Calculated properties

| Compound | Symmetry | System | Functional | Result |
|---|---|---|---|---|
| L12 PtAu3 | - | - | GGA-PBEsol | volume 16.5 A^3/atom |
| rock-salt BaSe | Fm-3m | at 6 GPa | GLLB-SC | direction-averaged hole mass m_h (harmonic mean) 0.478 m_0 |
| tetragonal RhNiAl2 | P4/mmm | - | GGA-PBE | E_form -0.84 eV/atom |
| chalcopyrite lithium gallium telluride | - | - | optB88-vdW | direction-averaged hole mass m_h (harmonic mean) 0.316 m_0 |